DFT results

1. F-for-O substitution in amorphous In-Zn oxide with 1 In to every 3 Zn, Fermi energy set to the CBM, with respect to ½F2 and ½O2: HISS (remark: a learned potential made the glass; not checked against measurements; some sites trap no further electrons) σ of the defect formation energy E^f over all sampled sites for q = +1 0.41 eV
2. α-cristobalite SiO2(101) slab bearing 4.9 single silanols (≡Si-OH) per square nanometer of surface, band of the O-H stretch of weakly hydrogen-bonded OH bonded to Si (one mode per cell) at the reacting site before the step O-HfCl3* + H2S → O-HfCl2(SH)* + HCl (earlier: HfCl4 binds at O-H and loses Cl as HCl), lateral cell size 1.6 nm²: DFT-PBEsol (remark: not checked against measurements; rough, from few k-points) total in-plane IR intensity per cell (both components added) 770 km/mol
3. cyclo[CH(SiI2)CHCHCHCH] adsorbed on Si-terminated NbSi2(10-12): rev-vdW-DF2 (remark: this method missed its lab check; a bond is so stretched that an adsorbate may be little more than its pieces; some starts fell apart, so it may be short-lived) ΔE_form (ref. HI(g), SiH4(g), CH4(g), H2(g)) 2.15 eV
4. slab model of the orthorhombic Pca21 Hf0.5Zr0.5O2 (100) surface (free-standing, 6 cation layers), polar along c, Hf and Zr ordered in alternate layers, after adsorption of 2 H2O on each face of the 26 Å² cell: r2SCAN+rVV10 (remark: not checked against measurements) relative change in interlayer spacing from the bulk value for cation layers 1 and 2 (layer 1 at the positive face of the polarisation) 0.9 %, relative change in interlayer spacing from the bulk value for cation layers 2 and 3 (layer 1 at the positive face of the polarisation) 0.2 %, relative change in interlayer spacing from the bulk value for cation layers 3 and 4 (layer 1 at the positive face of the polarisation) 0.1 %, relative change in interlayer spacing from the bulk value for cation layers 4 and 5 (layer 1 at the positive face of the polarisation) 0.0 %, relative change in interlayer spacing from the bulk value for cation layers 5 and 6 (layer 1 at the positive face of the polarisation) 0.3 %